Calculated properties

According to r²SCAN, Mo3N2 (molybdenum nitride) [R-3m, rhombohedral] has a crystal density of 9.36 g/cm^3, an E_hull (compound itself excluded from the hull) of 13 meV/atom, a cohesive energy of 5.71 eV/atom and a density of states at the Fermi level of 0.51 per eV per atom.

At the HSE level, Rb3InSb2 (rubidium indium antimonide) [Ibam, orthorhombic] shows a computed energy gap of 1.22 eV.

At the r2SCAN+rVV10 level, the (001) surface of KPtIn3 [P4/nmm] shows a work function Φ of 2.39 eV.

At the r²SCAN level, intermetallic Lu2Ni17 [P63/mmc, hexagonal] shows a volume per atom of 12.0 Å³/atom.

At the r²SCAN level, Ba6Ga12O23(O2) [C2, monoclinic] shows a self-trapped hole (STH) binding energy of 1.43 eV and a hole polaron level above the VBM of 2.97 eV.

According to a fit to the RPA's screening (on r2SCAN's bands), Li6Be2O5 (lithium beryllium oxide) [P-1, triclinic] has a range-separation parameter μ of 1.36 Å⁻¹.

According to r²SCAN, the (10-12) surface of Zr2CN [P63/mmc] has a γ_surf of 2.10 J/m².

According to derived from a search for surface states (r2SCAN), ZrMo2O8 [Pmn21] (remark: may differ on a face or cut of like energy; a learned potential puts a cut that couldn't be used 0.09 J/m² lower) has a fraction of the bulk semilocal band gap retained at the surface of 71 %.

According to HSE06+D3, Cd3As2S8 [P-4n2, tetragonal] has a computed Eg (direct) of 3.13 eV, a computed E_gap with SO coupling of 3.13 eV, a crystal density of 3.85 g/cm^3 and an E_hull (compound itself excluded from the hull) of 88 meV/atom.

At the r2SCAN+rVV10 level, the (21-30) facet of AlN (aluminum nitride) shows a γ_surf of 2.74 J/m².

At the r²SCAN level, Ba3Sc2Te2O12 [P-4m2, tetragonal] shows a crystal density of 5.91 g/cm^3 and a cohesive energy of 5.40 eV/atom.

At the r²SCAN level, a neutral vacancy on the nitrogen sublattice (V_{N}) in CaBe5N4 (calcium beryllium nitride) [I-4, tetragonal] shows a net magnetic moment of the vacancy supercell relative to the pristine supercell of 0.00 μB.

According to HSE, BaSrMg4N4 [P-3m1] has a computed Eg (direct) of 2.18 eV and a computed E_gap with SO coupling of 1.95 eV.

According to r²SCAN, YB2C2 [Pbam, orthorhombic] has a volume per atom of 10.5 Å³/atom.

According to the study of a defect in DD-RSH-CAM (with r2SCAN+rVV10's lattice and size correction), interstitial H in AlSbO4 [I41md] has a DD-RSH-CAM formation energy of H_i⁺ at the VBM referenced to H2 gas of -3.00 eV.

According to r2SCAN+rVV10, a neutral vacancy on the magnesium sublattice (V_{Mg}) in Mg2CoN2 (magnesium cobalt nitride) [Cmme, orthorhombic] has a net magnetic moment of the vacancy supercell relative to the pristine supercell of 1.5 μB.

According to r²SCAN, the (211) surface of DyUO4 [Fd-3m] (remark: may be polar) has a γ_surf of 1.39 J/m².

According to r²SCAN, La11LuRu36Si23C [Amm2, orthorhombic] has a computed energy gap of 0.00 eV.

At the r²SCAN level, Ca2MgGeS4 [P3m1] shows a crystal density of 2.97 g/cm^3, an E_hull (compound itself excluded from the hull) of 60 meV/atom and a cohesive energy of 4.38 eV/atom.

At the r2SCAN+rVV10 level, SrLaTe2 (strontium lanthanum telluride) [P4/mmm, tetragonal] (face: (0 0 1)) shows an average surface energy of the equilibrium crystal shape of 0.52 J/m², a Wulff area ratio A_{hkl}/A_total for the dominant form of 66 %, a particle flatness (Wulff model) of 1.01, an elongation of the equilibrium morphology of 1, an energy of formation for a particle 5 nanometres in size of -1.738 eV/atom and a contribution of {001} to the surface area of the equilibrium crystal shape (ECS) of 34 %.

At the r2SCAN+rVV10 level, Rb3Ga2AlTe6 (rubidium gallium aluminum telluride) [C2/c, monoclinic] shows an enthalpy of formation of -0.85 eV/atom.

According to r2SCAN+rVV10, Mg5Zn2AlSbTe7 [Pmm2, orthorhombic] has an enthalpy of formation of -0.79 eV/atom.

According to r2SCAN+rVV10, half-Heusler ScNiSb has a bulk modulus B of 116 GPa.

According to an optimally tuned hybrid with spin-orbit coupling, Ca2As2O7 [C2/c, monoclinic] has a computed energy gap of 7.27 eV.

At the r2SCAN+rVV10 level, Zr5Se8 [Cm] shows a net magnetic moment μ of 0.00 μ_B/atom.

According to r²SCAN, Li10Sr5Ge4SiO20 [C2, monoclinic] has a bulk modulus B of 90 GPa.

At the r²SCAN level, Tm2SiO5 [P-1, triclinic] shows a crystal density of 7.77 g/cm^3 and an E_hull (compound itself excluded from the hull) of 21 meV/atom.

According to r2SCAN, against HSE06's band edges, interstitial H in Be2TeSe [I-42d] has an EC − ED of 1.83 eV, an energy separation between the deepest defect level and the nearest band edge of 1.13 eV, an acceptor level above the VBM of 1.13 eV and a formation energy of H_i⁺ at the VBM of 1.28 eV.

According to the study of doping limits (r2SCAN, against HSE06's band edges), CaTi5O11 (calcium titanium oxide) [Pnma, orthorhombic] has an n-type Fermi-level pinning position below the conduction band edge of -0.21 eV and a p-type pinning energy relative to the VBM of 1.53 eV.

According to r2SCAN+rVV10, Li12Ag12Cu10Se3I32 [P2, monoclinic] (remark: the magnetic order is undecided) has a max. atomic moment of 0.18 μB, a magnetic polarization J of 0.00 T, an abs((N_↑ − N_↓)/(N_↑ + N_↓)) at EF of 0.00 % and an energetic preference for ferromagnetism over the lowest-lying alternative ordering of -3 meV per magnetic atom.

At the HSE level, LiBiO2(OH)2 [P21/c, monoclinic] shows a computed energy gap of 2.25 eV.

According to HSE, Ni2CuGe3 (nickel copper germanide) [P63/mcm, hexagonal] has a crystal density of 7.73 g/cm^3 and an E_hull (compound itself excluded from the hull) of 82 meV/atom.